[r2SCAN molecular dynamics] amorphous HfO2 with 6.7 OH per nm², then with OH replaced by F at 6.7 per nm², recoil ejection of HfF from the surface, kick along the outward normal to the group HfF as a whole with ligands that it shared with its neighbours, which has 4 Hf-O, 2 Hf-F and 1 F-Hf bonds to the surface and whose Hf lies 3.49 Å below the highest atom, 1.19 nm² cell at 0 K, one trajectory after a recoil of 25.7 eV, the departing fragment being the kicked atoms with any ligands that hung on them, less any that have broken away (remark: a learned potential made the glass): magnetic moment within the departing fragment's atomic spheres (at 10.27 fs) = 0.00 μB, magnetic moment within the departing fragment's atomic spheres (at 21.75 fs) = 0.00 μB, magnetic moment within the departing fragment's atomic spheres (at 34.23 fs) = 0.00 μB, magnetic moment within the departing fragment's atomic spheres (at 47.89 fs) = 0.00 μB, magnetic moment within the departing fragment's atomic spheres (at 61.44 fs) = 0.00 μB, magnetic moment within the departing fragment's atomic spheres (at 78.47 fs) = 0.00 μB
[r2SCAN molecular dynamics] m-ZrO2(-111) surface, modified from bare by replacing O with 2 Br (5.3 nm⁻²), recoil ejection of ZrBr2 from the surface, kick along the outward normal to the group ZrBr2 as a whole, which has 2 Zr-O and 2 Zr-Br bonds to the surface and whose Zr lies 1.93 Å below the highest atom, 1.33 nm² cell at 0 K, one trajectory after a recoil of 12.04 eV, the departing fragment being the kicked atoms with any ligands that hung on them, less any that have broken away (remark: may be off, as the trajectory didn't conserve energy well): magnetic moment within the departing fragment's atomic spheres (at 167.42 fs) = 0.00 μB, magnetic moment within the departing fragment's atomic spheres (at 202.58 fs) = 0.00 μB, magnetic moment within the departing fragment's atomic spheres (at 245.78 fs) = 0.00 μB, magnetic moment within the departing fragment's atomic spheres (at 292.1 fs) = 0.00 μB
[r2SCAN molecular dynamics] rearranged form of amorphous InGaZnO4 with OH, then modified (added HF: 3.4 per nm²), recoil ejection of ZnF from the surface, kick along the outward normal to the group ZnF as a whole with ligands that it shared with its neighbours, which has 3 Zn-O and 1 F-Zn bonds to the surface and whose Zn lies 1.29 Å below the highest atom, 1.16 nm² cell at 0 K, one trajectory after a recoil of 8.927 eV, the departing fragment being the kicked atoms with any ligands that hung on them, less any that have broken away (remark: may be off, as the trajectory didn't conserve energy well; a learned potential made the glass): magnetic moment within the departing fragment's atomic spheres (at 119.8 fs) = 0.00 μB, magnetic moment within the departing fragment's atomic spheres (at 154.3 fs) = 0.00 μB, magnetic moment within the departing fragment's atomic spheres (at 203.78 fs) = 0.00 μB
[r2SCAN molecular dynamics] Cu(100), with half a layer of Cl in fourfold hollows (c(2×2)), recoil ejection of Cu from the surface, kick along the outward normal to the Cu atom, which has 8 Cu-Cu and 2 Cu-Cl bonds to the surface and lies 1.66 Å below the highest atom, 1.01 nm² cell at 0 K, one trajectory after a recoil of 6.634 eV, the departing fragment being the kicked atoms with any ligands that hung on them, less any that have broken away: magnetic moment within the departing fragment's atomic spheres (at 102.3 fs) = 0.00 μB, magnetic moment within the departing fragment's atomic spheres (at 126.29 fs) = 0.00 μB, magnetic moment within the departing fragment's atomic spheres (at 155.21 fs) = 0.00 μB, magnetic moment within the departing fragment's atomic spheres (at 181.21 fs) = 0.19 μB